Q: What does HSE06 on r2SCAN geometries give for an O atom (of a hydroxyl; neighbours Ga at 1.85 Å (which has 4 O), In at 2.18 Å (5 O); H at 0.992 Å; 0.99 Å from the defect) at interstitial H (charge -1; as a hydroxyl; nearest metals Ga at 2.5 Å, In at 2.6 Å, Zn at 2.8 Å, In at 3.0 Å and In at 3.1 Å) in amorphous InGaZnO4 of low density (5.24 g/cm³) (remark: such values missed their lab check; a learned potential made the glass; metals trap two of the electrons, and in HSE06 such forms are almost never as stable as charge +1)?
A: The C_Q (e²qQ/h) of ¹⁷O is 6.55 MHz and the electric-field-gradient (EFG) asymmetry η is 0.53.